DFT results

Formula; Space group; System; Method; Remark; Result
Sb–Pb pair (neutral atoms, isolated); -; lowest electronic state found, classical scattering by the repulsive part of the potential, Sb striking Pb at rest, by laboratory energy; scalar-relativistic r2SCAN; not checked against measurements; "nuclear stopping cross section at 159 eV 443 eV Å²; nuclear stopping cross section at 476 eV 882 eV Å²; nuclear stopping cross section at 1588 eV 1720 eV Å²; nuclear stopping cross section at 4763 eV 2880 eV Å²"
gas-phase dissociation tfac → CH3C(O)CHCCF3 + O; -; parent molecule: the neutral radical of the trifluoroacetylacetonato ligand; PBE0-D3(BJ)//ωB97X-D3(BJ); not checked against measurements; bond strength (BDE, 0 K) 5.44 eV
gas-phase reaction e + SiHBrI₂ → SiHBrI + I⁺ + 2e; -; -; r2SCAN-D4//ωB97X-D3(BJ); not checked against measurements; thermochemical threshold Eth(0 K) 13.28 eV
amorphous phase of In-Ga-Zn-O with 1:3:2 cation stoichiometry; -; "O atom (bonded to 2 Ga and 1 Zn; 3.16 Å from the defect) at an O vacancy (charge 0; the missing O was bonded to 2 In and 1 Ga; nearest metals In at 1.6 Å, Ga at 1.9 Å, In at 2.0 Å, Ga at 3.2 Å and Ga at 3.2 Å)"; r²SCAN; "such values missed their lab check; a learned potential made the glass"; "¹⁷O C_Q 5.76 MHz; asymmetry parameter of the nuclear quadrupole interaction 0.70"
gas-phase reaction BiCl2(NHMe) → BiCl2 + NHMe; -; -; CCSD(T)//PBE0-D3(BJ); not checked against measurements; enthalpy of bond dissociation at 298 K 213.3 kJ/mol
substrate-free ZrO₂ film 5 cation layers thick, cut parallel to the (001) plane of the non-polar Pbcn crystal; -; indexed on a 5.0 × 5.6 × 5.2 Å cell, bare; r2SCAN+rVV10; "not checked against measurements; the Pbcn crystal isn't quite a minimum"; "magnitude of the in-plane cation–anion polar displacement at the film center 0.083 Å; absolute out-of-plane polar displacement of the cations with respect to the anions at mid-film 0.023 Å"
the gas-phase reaction PEt3 + NH3 → PEt2(NH2) + C2H6; -; -; PBE0-D3(BJ); not checked against measurements; "reaction enthalpy ΔHr at T = 298 K -18.0 kJ/mol; reaction entropy ΔSr (298 K, 1 bar) 12 J/(mol K)"
amorphous InGaZnO4; -; O atom (neighbours Ga at 1.93 Å (which has 5 O), In at 2.16 Å (6 O), In at 2.20 Å (6 O)), defect-free, quenched sample 4, 1 eV broadening, energy scale calibrated to ZnO's measured peak; LAK with a full core hole on r2SCAN geometries; "such values missed their lab check; a learned potential made the glass"; "O K-edge XANES onset energy at σ = 0.25 Mb 531.53 eV; O K-edge XAS intensity-weighted average energy (IWAE, 528–548 eV) 538.42 eV; energy position of peak 1 of 3 in the O K-edge X-ray absorption near-edge structure 533.0 eV; position of the 2nd of 3 oxygen K-edge absorption peaks 537.0 eV; O K-edge XANES peak position (peak 3 of 3) 539.5 eV"
the reaction CCCC* → 2 C2* on Al/Co-terminated CoAl(110); -; -; rev-vdW-DF2; -; "C···C distance in the TS, breaking bond 1.91 Å; abs(ν_imag) at the TS, rigid slab 452 cm-1; net Bader charge of the adsorbate at the transition state -3.13 e; zero-point energy correction to the forward activation energy -0.06 eV"
Gd-doped layered hexagonal Al₀.₈₃Sc₀.₁₇N (16.7% of cation sites, layers held flat); -; stress-free, one quasi-random Al32Sc8Gd8N48 cell; HSE06 on r2SCAN+rVV10 geometries; "not checked against measurements; 4f levels left out"; "valence band edge relative to the wurtzite VBM, with levels aligned at the anions 1.06 eV; E_CBM − E_CBM(wurtzite), aligned at the anions -0.62 eV"
Hf₀.₅Zr₀.₅O₂:Y (Pca2₁, 12.5% cation-site substitution, 3.12% of O sites vacant for charge balance); -; (001) film at -2% biaxial strain, one quasi-random Hf14Zr14Y4O62 cell; GGA-PBEsol; not checked against measurements; computed band gap (counting any defect levels) 3.8 eV
Pt(MeCp)(CH3) adsorbed on Si-terminated PtSi(011) (axes b < a < c); -; -; rev-vdW-DF2; -; "closest Pt(ads)–Si(surf) contact 2.37 Å; shortest Pt(adsorbate)–Pt(surface) bond length 2.87 Å; closest C(ads)–Si(surf) contact 1.95 Å; longest intra-adsorbate Pt-C bond length 2.39 Å; d_max(C-C) within the adsorbate 1.51 Å"
gaseous TiFCl2⁻; -; triplet, anion of: dichlorofluorotitanium; r2SCAN-D4//ωB97X-D3(BJ); the singlet is spin-contaminated, so the true gap may differ much; singlet–triplet electronic energy gap (ES − ET) 0.16 eV
reaction Ta((CH3)3CNH)(NH2)* → Ta((CH3)3CN)(NH2)* + H* on N-terminated ε-TaN(10-11); -; -; rev-vdW-DF2; the barrier may be too low, as DFT didn't follow the whole path; "r(N···H) of the scissile bond in the transition structure 1.39 Å; abs(ν_imag) at the TS, rigid slab 1287 cm-1; net Bader charge of the adsorbate at the transition state -0.46 e; zero-point energy correction to the forward activation energy -0.17 eV"
AlH2(N(CH3)2) adsorbed on Al-terminated γ-TiAl(110); -; -; optB88-vdW//rev-vdW-DF2; the same calculation in rev-vdW-DF2 missed its lab check; "adsorption energy (negative values indicate binding) -2.25 eV; reaction energy to form it from solid aluminum and gaseous CH₄, NH₃ and H₂ -0.10 eV"
4H-carborundum; -; (Hᵢ + P_C) complex, in its lowest form at each charge; HSE; "the pair may not be bound; not checked against measurements"; "P_min (q = +2, EF at VBM), lowest principal value of the elastic dipole tensor Pij (P > 0 for expansion) 16.1 eV; intermediate principal value of the elastic dipole tensor (positive = expansive) for charge state +2, Fermi level at the VBM 22.8 eV; largest principal value of the elastic dipole tensor in charge state +2 with the Fermi level at the VBM (positive for lattice expansion) 23.6 eV"
monoclinic hafnium(IV) oxide; P2₁/c, no. 14; point defect Nᵢ, net spin 1 μB at charge +2 and 0 μB at charge +1; HISS + one-dimensional multiphonon theory with HSE06 coupling; "the host also self-traps holes; such values missed their lab check badly, and real capture can be far faster"; hole capture cross section by direct multiphonon emission at 300 K for the defect in charge state +1 1.5e-17 cm²
bare a-Al₂O₃; -; reaction MoOCl4 → MoOCl3* + Cl*, 1.11 nm² cell; rev-vdW-DF2//r2SCAN+rVV10; "r2SCAN+rVV10 missed its lab check on barriers; one patch of a glass that a learned potential made; the adsorbed molecule has a nearly broken bond"; barrier height measured from the adsorbed state 0.81 eV
Ir(O)H⁺ + H + 2e⁻ channel in electron ionization of gaseous Ir(O)H₂; -; -; CCSD(T)//ωB97X-D3(BJ); "not checked against measurements; some of this molecule's thresholds have a large triples correction"; thermochemical threshold Eth(0 K) 12.28 eV
beta-trisilicon tetranitride; P6₃/m, no. 176; point defect Ge_N, charge 0, spin 1/2, on the N site with 3 Si at a mean 1.73 Å, about C3h symmetry, nucleus: N with 3 Si at 1.71 to 1.74 Å, 3.04 Å from the atom with the most spin, mean of 6 alike; PBEsol on HSE06 geometries; this charge is never the stable one; "a_iso(¹⁴N) 5.59 MHz; ¹⁴N anisotropic hyperfine constant b (A∥ = a + 2b) 0.84 MHz; ¹⁴N nuclear quadrupole coupling constant -2.04 MHz; local spin population from Voronoi analysis 0.018 electrons"
bixbyite diindium trioxide; -; point defect Clᵢ; DD-RSH-CAM; "a lower state may be missing; the host's gap may be too wide; this method missed its lab check"; "(3+/+) level relative to the valence band maximum 1.38 eV; (3+/+) level's depth below the conduction band minimum 2.30 eV; (+/-) level relative to the valence band maximum 2.51 eV; (+/-) level's depth below the conduction band minimum 1.17 eV"
aqueous cleavage of the Si-O bond of SiF2-O in the ring SiF2O(SiH2O)4 (a cluster model of SiO2) by HF with H3O⁺; -; 3 further explicit waters, etchant at 1 mol/L, its parts already together, associative path; ωB97M-V/SMD//B3LYP-D4; this method missed its lab check; "electronic complexation energy (reactant complex minus separated reactants) -33.5 kJ/mol; E_elec rel. to isolated reactants (TS1, Si-F formation/H transfer) -23.5 kJ/mol; electronic energy of adduct IM1 with respect to the separated reactants -56.2 kJ/mol; electronic energy of TS2 (H transfer) relative to the separated reactants -30.0 kJ/mol; electronic energy of the second reaction intermediate (adduct) measured from the reactants at infinite separation -30.7 kJ/mol; ΔEel of the Si–O bond-breaking transition state TS3 vs. separated reactants -31.0 kJ/mol"
rock-salt magnesium monoxide; -; point defect As_Mg, charge +3, no free-carrier scattering, 1e20 defects/cm³; r2SCAN + T-matrix and Boltzmann transport; "this method missed its lab check on dopants that give free carriers; the defect's scattering is probably a little low"; "mean phonon relaxation rate due to defect scattering at 2 THz 1.1 ns⁻¹; mean phonon relaxation rate due to defect scattering at 3 THz 5.9 ns⁻¹; mean phonon relaxation rate due to defect scattering at 4 THz 31 ns⁻¹; mean phonon relaxation rate due to defect scattering at 6 THz 200 ns⁻¹; mean phonon relaxation rate due to defect scattering at 8 THz 140 ns⁻¹; mean phonon relaxation rate due to defect scattering at 12 THz 190 ns⁻¹"
gaseous MoCp(OMe)2; -; name: (cyclopentadienyl)dimethoxomolybdenum; r2SCAN-D4//ωB97X-D3(BJ); -; electronic energy of the quartet relative to the doublet 0.05 eV
clean tungsten (110) surface; -; "reaction MoCl5 → MoCl4* + Cl* at a full inhibitor layer of trimethylamine (bound by NMe3 → C3H8N* + ½ H2; 3.4 per nm²), less one molecule per cell,, 1.48 nm² cell"; r2SCAN+rVV10; "not checked against measurements; other bonds change too"; energy of the adsorbed products relative to the separated reactants -5.76 eV
amorphous In-Ga-Zn oxide (In:Ga:Zn = 3:1:2); -; "In atom (neighbours O at 2.10, 2.20, 2.23, 2.24 and 2.25 Å; H at 1.96 Å; nearest metal Zn at 3.08 Å; 1.96 Å from the defect) at an O vacancy holding one H (charge -1; as H on metal; the missing O was bonded to 3 In; nearest metals In at 1.5 Å, In at 2.2 Å, Ga at 2.5 Å, In at 2.7 Å and In at 3.5 Å)"; HSE06 ΔSCF on r2SCAN geometries; "not checked against measurements; a learned potential made the glass; it may ionize in a larger cell; metals trap two of the electrons, and in HSE06 such forms are almost never as stable as charge +1; includes a lasting rearrangement of the glass; without the cell's charged background, about 0.2 eV higher per unit of positive charge"; In 3d binding energy relative to the average for indium in the defect-free film -0.11 eV
Mo(110) slab with a p(2×1) array of O adatoms in threefold-coordinated hollows (½ monolayer); -; Hf atom (bonded to 4 F, and to 2 O of the surface) of intact adsorbed HfF4, coverage 0.89 per nm²; r2SCAN on r2SCAN+rVV10 geometries; -; "Hf Bader charge (ground state) 2.74 e; net Bader charge of the core-ionized hafnium atom, core-hole charge included 2.83 e; adsorbate Bader electron gain in the core-hole state (overstates charge transfer) 0.65"
Ir; Fm-3m; (112) surface, unreconstructed, vicinal to (111); GGA-PBEsol; not checked against measurements; surface formation energy 3.2 J m-2
gaseous difluorocarbene (CF2); -; "F atom (bonded to C; one of 2 alike), isolated molecule"; HSE06 ΔSCF on r2SCAN+rVV10 geometries; -; "F 1s CEBE (vs. vacuum, calibrated to one measured line) 695.46 eV; EB(F 1s) − EB(F 1s, F bonded to H in HF gas) 1.15 eV"
Al₃O₃N in the amorphous state; -; reaction Al-N + H2O → Al-OH + H-N of one molecule with one Al-N bond, at one 1.87 Å bond picked for a low transition state, with the attacked Al bonded to 2 O and 2 N, and the leaving N to 4 Al at angles of 82°, 110° and 156° to the bond; transition-state theory on r2SCAN+rVV10; "not checked against measurements; a learned potential made the glass; other bonds change too; the search is unsure in glasses with a metal; no tunnelling or back reaction"; "log10 rate coefficient (s⁻¹, molecule already at the bond, 400 °C) 10.4; log₁₀ k_eff (effective rate per bond in s⁻¹, equilibrium with 1 bar gas, 400 °C) 2.6; log10 rate coefficient (s⁻¹, molecule already at the bond, 900 °C) 11.6; log₁₀ k_eff (effective rate per bond in s⁻¹, equilibrium with 1 bar gas, 900 °C) 3.6"
α-cristobalite SiO2(101) with 4.9 single silanols per nm²; -; "etch step (*CH2)(*O)2SiF + HF(g) → (*O)2SiF2 + *CH3 (HF breaking the Si-C back bond; CH2 in place of one of the site's O neighbours), 1.63 nm² cell"; r2SCAN+rVV10; -; "net Bader charge on the reacting Si atom at the saddle point 3.31 e; net Bader charge on the reacting C atom at the saddle point -1.42 e; net Bader charge on the reacting F atom at the saddle point -0.80 e; net Bader charge on the reacting H atom at the saddle point 0.47 e"
CH₃CCH(ads) on Ru(10-11); -; -; detailed balance with unit sticking on RPBE//rev-vdW-DF2; the same calculation in rev-vdW-DF2 missed its lab check on binding energies; "base-10 logarithm of the desorption rate constant in s⁻¹ at 200 °C -7.1; base-10 logarithm of the desorption rate constant in s⁻¹ at 300 °C -2.9; base-10 logarithm of the desorption rate constant in s⁻¹ at 400 °C 0.1"